Calculated properties

Hf1 O4 Zr1 [P2$_1$], Ta dopant on a Zr site (Ta$_{\mathrm{Zr}}$), an ordered alloy, with the pure elements as reservoirs by r2SCAN with HSE06 band edges (remark: not checked against measurements) → defect formation energy with E$_F$ halfway between the VBM and CBM 1.56 eV, stable charge state q at midgap E$_F$ 1 e
3C-SiC, Cd dopant on a C site (Cd$_{\mathrm{C}}$), with the pure elements as reservoirs by r2SCAN with HSE06 band edges (remark: not converged with the cell's size; an unsure finite-size correction; not checked against measurements) → defect formation energy with E$_F$ halfway between the VBM and CBM 8.55 eV, stable charge state q at midgap E$_F$ 3 e